Simulation summary

According to r2SCAN+rVV10, tetragonal ZnAuPS4 (I-4) has a formation energy per atom of -0.35 eV per atom. According to r²SCAN, tetragonal Y5Ir3 (P4/ncc) has a formation energy per atom of -0.83 eV per atom. According to r2SCAN+U, monoclinic GdMoO4 (C2/c) has a formation energy per atom of -2.86 eV per atom. According to r²SCAN, trigonal ScHfZrN3 (P3m1) has a formation energy per atom of -2.04 eV per atom. According to rev-vdW-DF2, Hg5S4O14 (C2) has a formation energy per atom of -0.99 eV per atom. According to r2SCAN+rVV10, rhombohedral VW2B6 (R-3m) has a formation energy per atom of -0.50 eV per atom. At the vdW-DF-cx level, trigonal CaYTe2 (P-3m1) shows a formation energy per atom of -1.54 eV per atom. At the r2SCAN+rVV10 level, trigonal Be2NOF5 (P3) shows a formation energy per atom of -2.50 eV per atom. At the r²SCAN level, cubic NbVTc2 (Fm-3m) shows a formation energy per atom of -0.39 eV per atom. At the r²SCAN level, trigonal V2Mn5Co2Al3 (P-3m1) shows a formation energy per atom of -0.34 eV per atom. At the HSE06 level, orthorhombic Pb2ZrO6 (Pnnm) shows a formation energy per atom of -1.68 eV per atom. At the r²SCAN level, orthorhombic InGaN2 (Pna21) shows a formation energy per atom of -0.36 eV per atom.